Calculated properties

With r²SCAN, we obtain for tetragonal Ni₉Zn₂Al (P4/mmm) an unscreened free-electron (Drude) plasma energy of 4.78 eV, a minimum unscreened plasma energy over polarizations of 4.46 eV, a Q_LSP (−ε′/ε″) at 633 nm of 0.54, a solar-weighted absorptance of an optically thick sample of 32 %, a daylight transmittance of a 10 nm film of 22 % and a width of the photon-energy range with hyperbolic dispersion of 0.00 eV.
With r²SCAN, we obtain for cubic UIr₃ (Pm3̄m) an unscreened free-electron (Drude) plasma energy of 4.57 eV, a first (lowest) plasmon energy of 14.85 eV, a solar-weighted absorptance of an optically thick sample of 41 %, a daylight transmittance of a 10 nm film of 16 % and an absorptive part ε2 of the interband dielectric function averaged from 800 to 2500 nm of 44.
Calculations on LaIn2S4 (Cmcm) with r²SCAN yield an unscreened free-electron (Drude) plasma energy of 2.82 eV, a minimum unscreened plasma energy over polarizations of 0.86 eV, a first (lowest) plasmon energy of 15.27 eV, a solar-weighted absorptance of an optically thick sample of 70 %, a daylight transmittance of a 10 nm film of 79 % and a width of the photon-energy range with hyperbolic dispersion of 0.71 eV.
Calculations on orthorhombic Mg₅PdAg₆ (Immm) with r²SCAN yield an unscreened free-electron (Drude) plasma energy of 6.84 eV, a minimum unscreened plasma energy over polarizations of 6.38 eV, a first (lowest) plasmon energy of 8.43 eV, a Q_LSP (−ε′/ε″) at 633 nm of 1.9, a solar-weighted absorptance of an optically thick sample of 18 % and a daylight transmittance of a 10 nm film of 37 %.
Calculations on rhombohedral HfP (R3m) with r²SCAN yield an unscreened free-electron (Drude) plasma energy of 1.92 eV, a minimum unscreened plasma energy over polarizations of 1.45 eV, a first (lowest) plasmon energy of 19.74 eV, a solar-weighted absorptance of an optically thick sample of 47 %, a daylight transmittance of a 10 nm film of 24 % and a width of the photon-energy range with hyperbolic dispersion of 0.00 eV.
Calculations on Ta2W5Mo5 (C2/m) with r²SCAN yield an unscreened free-electron (Drude) plasma energy of 6.49 eV, a minimum unscreened plasma energy over polarizations of 6.20 eV, a first (lowest) plasmon energy of 15.34 eV, a Q_LSP (−ε′/ε″) at 633 nm of 0.01, a solar-weighted absorptance of an optically thick sample of 36 % and a daylight transmittance of a 10 nm film of 17 %.
With r²SCAN, we obtain for tetragonal Zr₅Si₃ (I4/mcm) an unscreened free-electron (Drude) plasma energy of 2.65 eV, a minimum unscreened plasma energy over polarizations of 1.91 eV, a first (lowest) plasmon energy of 17.47 eV, a solar-weighted absorptance of an optically thick sample of 46 %, a daylight transmittance of a 10 nm film of 30 % and a width of the photon-energy range with hyperbolic dispersion of 0.00 eV.
Calculations on orthorhombic ScAu₄In (Cmmm) with r²SCAN yield an unscreened free-electron (Drude) plasma energy of 5.01 eV, a minimum unscreened plasma energy over polarizations of 4.65 eV, a first (lowest) plasmon energy of 11.03 eV, a solar-weighted absorptance of an optically thick sample of 41 %, a daylight transmittance of a 10 nm film of 20 % and a width of the photon-energy range with hyperbolic dispersion of 0.00 eV.
With r²SCAN, we obtain for tetragonal Ag₄SeF₃ (I4/mmm) an unscreened free-electron (Drude) plasma energy of 2.63 eV, a minimum unscreened plasma energy over polarizations of 1.83 eV, a first (lowest) plasmon energy of 1.21 eV, an above-plasmon transparency window width of 0.02 eV, a solar-weighted absorptance of an optically thick sample of 72 % and a daylight transmittance of a 10 nm film of 88 %.
Calculations on monoclinic Ta₃Nb₃Pd₂ (C2/m) with r²SCAN yield an unscreened free-electron (Drude) plasma energy of 4.29 eV, a minimum unscreened plasma energy over polarizations of 4.02 eV, a first (lowest) plasmon energy of 20.57 eV, a Q_LSP (−ε′/ε″) at 633 nm of 0.29, a solar-weighted absorptance of an optically thick sample of 34 % and a daylight transmittance of a 10 nm film of 16 %.
With r²SCAN, we obtain for tetragonal ThAu₂Ge₂ (I4/mmm) an unscreened free-electron (Drude) plasma energy of 4.04 eV, a minimum unscreened plasma energy over polarizations of 3.53 eV, a first (lowest) plasmon energy of 13.44 eV, a solar-weighted absorptance of an optically thick sample of 42 %, a daylight transmittance of a 10 nm film of 19 % and a width of the photon-energy range with hyperbolic dispersion of 0.00 eV.
With r²SCAN, we obtain for hexagonal Ti₅Si₃O (P6₃/mcm) an unscreened free-electron (Drude) plasma energy of 2.65 eV, a minimum unscreened plasma energy over polarizations of 2.18 eV, a first (lowest) plasmon energy of 18.01 eV, a solar-weighted absorptance of an optically thick sample of 46 %, a daylight transmittance of a 10 nm film of 23 % and a width of the photon-energy range with hyperbolic dispersion of 0.00 eV.
With r²SCAN, we obtain for tetragonal BaAuZn₂Sn (I4mm) an unscreened free-electron (Drude) plasma energy of 4.85 eV, a minimum unscreened plasma energy over polarizations of 4.75 eV, a first (lowest) plasmon energy of 10.77 eV, a Q_LSP (−ε′/ε″) at 633 nm of 0.00, a solar-weighted absorptance of an optically thick sample of 42 % and a daylight transmittance of a 10 nm film of 22 %.
With r²SCAN, we obtain for cubic CrFe₇ (Fm3̄m) an unscreened free-electron (Drude) plasma energy of 3.60 eV, a first (lowest) plasmon energy of 11.97 eV, a Q_LSP (−ε′/ε″) at 633 nm of 0.19, a solar-weighted absorptance of an optically thick sample of 34 %, a daylight transmittance of a 10 nm film of 19 % and an absorptive part ε2 of the interband dielectric function averaged from 800 to 2500 nm of 66.
Calculations on Ca2S (R-3m) with r2SCAN+rVV10 yield an unscreened free-electron (Drude) plasma energy of 1.97 eV, a minimum unscreened plasma energy over polarizations of 1.04 eV, a first (lowest) plasmon energy of 2.19 eV, an above-plasmon transparency window width of 0.00 eV, a Q_LSP (−ε′/ε″) at 633 nm of 1.4 and a solar-weighted absorptance of an optically thick sample of 56 %.
Calculations on orthorhombic La₂RhPt₉ (Cmmm) with r²SCAN yield an unscreened free-electron (Drude) plasma energy of 4.46 eV, a minimum unscreened plasma energy over polarizations of 3.87 eV, a Q_LSP (−ε′/ε″) at 633 nm of 0.29, a solar-weighted absorptance of an optically thick sample of 35 %, a daylight transmittance of a 10 nm film of 19 % and a width of the photon-energy range with hyperbolic dispersion of 0.00 eV.